Simulation summary

r2SCAN+rVV10 shifted to the HSE06 gap predicts that rhombohedral AlSbO$_{3}$ in R$\bar{3}$ has a refractive index at long wavelengths of 1.91, an electronic permittivity of 3.66, a refractive index at 589 nm of 1.96, a birefringence at long wavelengths of 0.099, a birefringence at 589 nm of 0.112 and a Abbe number of 26.
r2SCAN gives orthorhombic platinum boride (Pt$_{4}$B) in Ccce a nearest neighbours (Pt–B) of 2.02 Å.
r2SCAN predicts that HfNiRuZn in Pmmm has an elastic constant (C11) of 257 GPa, an elastic constant (C12) of 176 GPa, an elastic constant (C13) of 150 GPa, an elastic constant (C22) of 258 GPa, an elastic constant (C23) of 122 GPa and an elastic constant (C33) of 263 GPa.
r2SCAN+rVV10 gives orthorhombic samarium telluride (Sm$_{2}$Te$_{5}$) in Cmcm a colour CIELAB (L*) of 64, a colour CIELAB (a*) of 23, a colour CIELAB (b*) of 0.00 and a colour CIELAB (C*) of 23.